{"formula": "VWSn", "sg": "I4/mmm, #139", "case": "(110)-oriented surface, 8.9 Å film", "xc": "r2SCAN", "electronic DOS in a window of about ±0.2 eV centered on the Fermi energy [states/eV per atom]": 0.676, "spin polarization around the Fermi energy [%]": -15.87, "maximum atom-resolved spin moment [μB]": 1.465}